Simulation summary

Calculations on a neutral copper monovacancy (VCu) in Ca<sub>3</sub>Cu<sub>2</sub>Zn<sub>2</sub>Sb<sub>4</sub> (P-3m1, no. 164) (cell size N<sub>atoms</sub> = 44) with r2SCAN yield an average outward breathing displacement of the defect's nearest neighbours of -0.045 Å and a maximum change in position of a host atom of 0.072 Å. Calculations on a neutral arsenic monovacancy (VAs) (site 1 of 7) in InGa<sub>5</sub>AlAs<sub>7</sub> (R3m, no. 160) (cell size N<sub>atoms</sub> = 42) with r2SCAN (remark: doubtful: the cells may differ in a second way, such as a distortion that only some of them made, so their differences needn't come from the stated change) yield an average outward breathing displacement of the defect's nearest neighbours of -0.236 Å and a maximum change in position of a host atom of 0.461 Å. Calculations on a neutral hafnium antisite on the silver site (HfAg) in Hf<sub>5</sub>AgSn<sub>3</sub> (P6<sub>3</sub>/mcm, no. 193) (cell size N<sub>atoms</sub> = 36) with r2SCAN yield an average outward breathing displacement of the defect's nearest neighbours of 0.089 Å and a maximum change in position of a host atom of 0.149 Å. Calculations on a neutral indium monovacancy (VIn) (site 1 of 3) in Ca<sub>2</sub>RhIn<sub>8</sub> (P4/mmm, no. 123) (cell size N<sub>atoms</sub> = 33) with r2SCAN yield an average outward breathing displacement of the defect's nearest neighbours of -0.049 Å and a maximum change in position of a host atom of 0.170 Å. With r2SCAN, we obtain for a neutral silver monovacancy (VAg) in ordered Mg<sub>2.5</sub>Zn<sub>0.5</sub>Ag (Pbam, no. 55) (cell size N<sub>atoms</sub> = 32) an average outward breathing displacement of the defect's nearest neighbours of 0.002 Å and a maximum change in position of a host atom of 0.186 Å. With r2SCAN, we obtain for a neutral niobium monovacancy (VNb) in ordered Ta<sub>1.5</sub>Nb<sub>0.5</sub>CN (P3m1, no. 156) (cell size N<sub>atoms</sub> = 32) an average outward breathing displacement of the defect's nearest neighbours of 0.136 Å and a maximum change in position of a host atom of 0.369 Å. Calculations on a neutral tin antisite on the germanium site (SnGe) (next to 2 Ge, 1 Si and 1 Sn) in ordered Si<sub>0.5</sub>Ge<sub>0.4</sub>Sn<sub>0.1</sub> (Cm, no. 8) (cell size N<sub>atoms</sub> = 30) with r2SCAN yield an average outward breathing displacement of the defect's nearest neighbours of 0.130 Å and a maximum change in position of a host atom of 0.140 Å. With PBEsol, we obtain for a neutral phosphorus monovacancy (VP) (next to 3 Al and 1 In) in In<sub>2</sub>AlP<sub>3</sub> (P2<sub>1</sub>, no. 4) (cell size N<sub>atoms</sub> = 24) an average outward breathing displacement of the defect's nearest neighbours of -0.090 Å and a maximum change in position of a host atom of 0.735 Å.